hexagonal Au1 Pt1 (P63/mmc, hexagonal)
functional: r²SCAN+SOC
calculated energy gap: 0.00 eV
lab value: Au0.5Pt0.5 (alloy): band gap = 0 eV (metallic, no gap)

monoclinic Pd1 Te8 Ti1 Zr2 (Pm, monoclinic), 2D sheet, 2-layer
functional: rVV10
calculated energy gap: 0.00 eV

tetragonal Al3 V5 (I4/mmm, tetragonal)
functional: DFT-HSE06
calculated energy gap: 0.00 eV

(1 1 0) tetragonal Mo1 Ta2 surface (I4/mmm, tetragonal), 4.5 Å slab
functional: PBEsol+DMFT
calculated energy gap: 0.00 eV

tetragonal La1 O2 Sb1 Y1 (I4mm, tetragonal)
functional: HSE12
calculated energy gap: 0.00 eV

monoclinic Cu2 Li1 S3 Se1 Ta1 (Cm, monoclinic)
functional: DFT-PBEsol
calculated energy gap: 1.78 eV

(0 0 1) monoclinic Br1 I2 La1 surface (P21/m, monoclinic), 22.5 Å slab
functional: HSEsol+SOC
calculated energy gap: 3.27 eV

NbVNi6 (P-6m2)
functional: DFT-r2SCAN
calculated energy gap: 0.00 eV

(1 0 1) tetragonal Hf4 Ru5 Sn1 surface (P4/mmm, tetragonal), 9.5 Å slab
functional: mTASK
calculated energy gap: 0.00 eV

Li3CdTi4Al4Ga4 (Fmm2)
functional: HISS
calculated energy gap: 0.00 eV

La2AsSb, (110) film, about 9 Å thick ({100} on the underlying cubic axes), with Sc for the outermost La
functional: TM
calculated energy gap: 0.00 eV

Cd1 K2 Si1 Te4, (100)-oriented film, roughly 13 angstroms thick, using the ordered phase's crystallographic axes, outermost tellurium atoms replaced by selenium
functional: HSE12s
calculated energy gap: 2.30 eV

(10-11) AlB2-type YB2 surface, 15.9 Å slab
functional: SG4
calculated energy gap: 0.00 eV
lab value: bulk YB2 (P6/mmm): band gap = 0 eV (metallic, no gap)

Ag1 Hf1 Zn1, (10-10)-oriented film, slab thickness of about 13 Å, surface indexed in the ordered cell
functional: BEEF-vdW
calculated energy gap: 0.00 eV

(11-20) hexagonal Ni1 Si1 Zr1 surface (P63mc, hexagonal), 8.0 Å slab
functional: HSE12s
calculated energy gap: 0.00 eV

monoclinic Ca1 P4 (P21/c, monoclinic)
functional: DFT-HSE06
calculated energy gap: 1.10 eV

cubic Mg1 Sc4 Se8 Zn1 (F-43m, cubic)
functional: DFT-PBEsol
calculated energy gap: 0.42 eV

(10-11) hexagonal Ca3 Sn1 surface (P63/mmc, hexagonal), 8.2 Å slab
functional: DFT-r2SCAN
calculated energy gap: 0.00 eV

HfTaSe2Te2 (Cm)
functional: DFT (LDA)
calculated energy gap: 0.00 eV

CoPd2 (C2/m), (001) surface, 17.8 Å film
functional: DFT-HSE06
calculated energy gap: 0.00 eV

(1 1 1) cubic Cd3 Zr1 surface (Pm-3m, cubic), 7.5 Å slab
functional: DFT-PBEsol
calculated energy gap: 0.00 eV

(11-20) trigonal Al1 Co1 Ir2 surface (P3m1, trigonal), 6.8 Å slab
functional: DFT-PBEsol
calculated energy gap: 0.00 eV

tetragonal Al3 Mn1 (P42/mnm, tetragonal)
functional: r²SCAN+rVV10
remark: doubtful: the gap is so narrow that the bands may be crossed or inverted
calculated energy gap: 0.10 eV
lab value: Al3 Mn1 (phase not stated): band gap = 0 eV (metallic, no gap)

K2TlPO4 (Imm2), (100) surface, 14.2 Å film
functional: DFT-HSE06
calculated energy gap: 3.62 eV

(0 1 0) monoclinic Br1 F2 Hg1 Rb1 surface (P21/m, monoclinic), 4.8 Å slab
functional: HSE12s
calculated energy gap: 4.38 eV

CaBi2F8, (100) film, about 8 Å thick (on the ordered crystal's own axes)
functional: DFT-HSE06
calculated energy gap: 5.68 eV

orthorhombic Ag2 Ge1 S2 Se1 (Cmc21, orthorhombic)
functional: GW (G0W0@PBEsol)
calculated energy gap: 1.19 eV

(0 1 0) orthorhombic Ag4 Au1 In1 surface (Cmmm, orthorhombic), 12.5 Å slab
functional: HSE12
calculated energy gap: 0.00 eV

monoclinic N3 Sr2 Ta1 (C2/c, monoclinic)
functional: HLE17
calculated energy gap: 2.82 eV

monoclinic Ag1 Ga1 Se3 Zn1 (Cm, monoclinic)
functional: OFR2
calculated energy gap: 0.19 eV

trigonal Cd1 I2 (P-3m1, trigonal), 2D sheet, 4-layer
functional: rVV10
calculated energy gap: 2.01 eV
lab value: bulk Cd1 I2 (phase not stated): band gap = 3.48 eV

Ga2AsSb (P21), (001) surface, 10.9 Å film
functional: v2-sregTM
calculated energy gap: 0.00 eV
lab value: bulk GaAs0.5Sb0.5 (alloy, F-43m): band gap = 0.81 eV